Computed values

| compound | method | result |
|---|---|---|
| CaP(10-10) (P-62m) with a NaMgF3(010) (Pnma) overlayer, fit 2 | r2SCAN+rVV10 with HSE06 band edges | valence band step from CaP to NaMgF3 -7.36 eV; conduction band step from CaP to NaMgF3 1.23 eV |
| P4/nmm BiOCl(001) on Fm-3m LiF(100) | r2SCAN+rVV10 with HSE06 band edges | valence band step from LiF to BiOCl 1.27 eV; conduction band step from LiF to BiOCl -7.21 eV |
| SbI3(10-11) (R-3) with a WO3(001) (P4/nmm) overlayer | r2SCAN+rVV10 with HSE06 band edges | valence band step from SbI3 to WO3 -1.94 eV; conduction band step from SbI3 to WO3 -2.47 eV |
| IrF3(0001) (R-3c) with an Al2O3(0001) (R-3c) overlayer | r2SCAN+rVV10 with HSE06 band edges | valence band step from IrF3 to Al2O3 -1.06 eV; conduction band step from IrF3 to Al2O3 3.91 eV |
| Cu2CdSnS4(001) (I-42m) with an Y2MoO6(100) (C2/c) overlayer | r2SCAN+rVV10 with HSE06 band edges | valence band step from Cu2CdSnS4 to Y2MoO6 -1.57 eV; conduction band step from Cu2CdSnS4 to Y2MoO6 0.687 eV |
| Fd-3m Mg2GeO4(110) on Fd-3m MgAl2O4(110) | r2SCAN+rVV10 with HSE06 band edges | valence band step from MgAl2O4 to Mg2GeO4 -0.319 eV; conduction band step from MgAl2O4 to Mg2GeO4 -2.34 eV |
| BaSe(100) (Fm-3m) with a HfO2(001) (Pbca) overlayer, fit 2 | r2SCAN+rVV10 with HSE06 band edges | valence band step from BaSe to HfO2 -2.52 eV; conduction band step from BaSe to HfO2 0.821 eV |
| ScAl3N4(010) (Cm) [wurtzite (11-20)] with a MgGeN2(010) (Pna21) overlayer | r2SCAN+rVV10 with HSE06 band edges | valence band step from ScAl3N4 to MgGeN2 0.0398 eV; conduction band step from ScAl3N4 to MgGeN2 -0.834 eV |
| Sr3Sn2O7(100) (Cmcm) with a RbF(100) (Fm-3m) overlayer | r2SCAN+rVV10 with HSE06 band edges | valence band step from Sr3Sn2O7 to RbF -3.02 eV; conduction band step from Sr3Sn2O7 to RbF 0.595 eV |
| Fm-3m LiBr(100) on I41/a BaWO4(001) | r2SCAN+rVV10 with HSE06 band edges | valence band step from BaWO4 to LiBr 1.51 eV; conduction band step from BaWO4 to LiBr 1.43 eV |
| Si(100) (Fd-3m) with a MgO(100) (Fm-3m) overlayer, fit 2 | r2SCAN+rVV10 with HSE06 band edges | valence band step from Si to MgO -2.71 eV; conduction band step from Si to MgO 2.87 eV |
| La2Si2O7(011) (P21/c) with a BiOF(001) (P4/nmm) overlayer | r2SCAN+rVV10 with HSE06 band edges | valence band step from La2Si2O7 to BiOF -1.06 eV; conduction band step from La2Si2O7 to BiOF -3.81 eV |
| BaS(100) (Fm-3m) with a Sc2O3(100) (Ia-3) overlayer | r2SCAN+rVV10 with HSE06 band edges | valence band step from BaS to Sc2O3 -1.84 eV; conduction band step from BaS to Sc2O3 0.783 eV |
| Cs2O(10-14) (R-3m) with a SrH2(011) (Pnma) overlayer | r2SCAN+rVV10 with HSE06 band edges | valence band step from Cs2O to SrH2 -0.953 eV; conduction band step from Cs2O to SrH2 0.990 eV |
| Fm-3m Rb2O(100) on Fm-3m RbH(100) | r2SCAN+rVV10 with HSE06 band edges | valence band step from RbH to Rb2O 1.12 eV; conduction band step from RbH to Rb2O -0.0310 eV |
| Fm-3m PbSe(100) on Fm-3m KCl(100) | r2SCAN+rVV10 with HSE06 band edges | valence band step from KCl to PbSe 3.38 eV; conduction band step from KCl to PbSe -2.90 eV |